DFT results

compound  space group  case  theory  remark  result
V₁₂Al₃Ge  Pmmm, #47  neutral antisite vanadium on the Al sublattice (site 2 of 2), supercell size: 32 atoms  rMS-RPBEl  -  DOS near E_F (about ±0.4 eV) 1.236 states/eV per atom
La₃N₂S  P-3m1, #164  -  r2SCAN  -  formation energy per atom -1.86 eV per atom
RhSbS₃  P2₁/m, #11  nanosheet, 2L  LDA  -  ionization energy 5.03 eV
RbHgF₂Br (110) surface  P2₁/m, #11  3.9 Å slab  GW (G0W0@r2SCAN)  -  calculated VBM–CBM gap 7.21 eV
NbNiSi2  P4/nmm  -  r2SCAN  -  mean atomic volume 13.7 Å^3/atom
Sr₆Sb₃O₂ (101) surface  I4/mmm, #139  4.9 Å slab  AM05  doubtful: it includes the strain energy of another functional's geometry  surface energy per unit area 0.56 J/m^2
Pt₆Ni₅P (010) surface  Immm, #71  10.4 Å slab  BEEF-vdW  -  calculated VBM–CBM gap 0.00 eV
Y10Sn3As3  P-62m  neutral As-on-Sn antisite, 32-atom cell, from the pure elements  r2SCAN  -  formation energy -1.05 eV
SmTl3  Pm-3m  (111) surface, 5.5 Å film  PBEsol  -  surface energy per unit area 0.60 J/m^2
CrPd₄ (001) surface  I4/m, #87  3.9 Å slab  MACE-MPA-0 (machine-learned potential)  not the ground state  surface energy per unit area 1.49 J/m^2
CaBiO₂I (100) surface  I4mm, #107  4.0 Å slab  TASK  -  EA 2.00 eV
HfVMnSi₂  C2/m, #12  -  PBEsol  -  net spin moment 0.02 μB/atom
monoclinic disilver carbonate  -  Sn replacing Ag, on 1 of 12 sublattice sites  PBEsol  -  ΔE_sub -0.80 eV
K₂Sb₂STe₃  P1, #1  -  PET-OMat-S (machine-learned potential)  -  formation energy per atom -0.57 eV per atom
SrPd₄Ag  F-43m, #216  Cd replacing Ag, doped with 25% cadmium  HSE12s  -  DOS near E_F (about ±0.4 eV) 0.482 states/eV per atom
TiHf₂NbO₈  Cmmm, #65  neutral O vacancy (next to 2 Hf and 1 Ti), supercell size: 24 atoms  PBEsol  -  DOS near E_F (about ±0.4 eV) 0.455 states/eV per atom; spin polarization P close to the Fermi level 36.96 %; M_tot per cell 1.919 Bohr magnetons; largest single-site spin moment (m_max) 0.468 Bohr magnetons
SrAg₂SnS₃Se  P1, #1  In replacing Sn, on 1 of 4 sublattice sites  HSE06  -  calculated largest gap near E_F 0.895 eV; calculated HOMO-LUMO energy gap ΔE_HL 0.000 eV
Ge₆STe₅  Pm, #6  neutral Te vacancy (site 4 of 5), supercell size: 24 atoms, reference: pure elements  TPSS  doubtful  formation energy 1.50 eV
Ga₅N₂PAs₂  Cm, #8  neutral As vacancy (site 2 of 2), supercell size: 30 atoms  B1WC  doubtful: the moment doesn't fit the electron count, so bands are partly filled on this k-mesh  calculated HOMO-LUMO energy gap ΔE_HL 0.000 eV; M_tot per cell 1.5 Bohr magnetons; largest single-site spin moment (m_max) 0.196 Bohr magnetons
MgPb4Se5  C2/m  (100) surface, 6.1 Å film  r2SCAN  -  surface energy per unit area 0.39 J/m^2
MgCdSSe  Pmn21  (100) surface, 6.2 Å film  MGGAC  -  EA 3.14 eV
Pt₂Ag₅ (100) surface  C2/m, #12  8.9 Å slab  WC  doubtful  DOS near E_F (about ±0.2 eV) 0.317 states/eV per atom
SnTe₃ (110) surface  P4/mmm, #123  9.4 Å slab  r2SCAN+rVV10  -  DOS near E_F (about ±0.2 eV) 0.398 states/eV per atom
elemental rhodium (Rh)  -  Ir on a lattice site, on 1 of 27 sublattice sites  LDA  -  DOS near E_F (about ±0.4 eV) 1.403 states/eV per atom